Y3AsS2(11-20) surface in P-3m1 (slab thickness = 7.9 Å) was studied in DFT (LDA) (remark: doubtful: it includes the strain energy of another functional's geometry), where its surface energy equals 1.43 J/m2. Within DFT (LDA), Rb2TcCl2I4(110) surface in C2/m (slab thickness = 18.3 Å) (remark: doubtful: it includes the strain energy of another functional's geometry) is found to have a surface energy of 0.15 J/m2.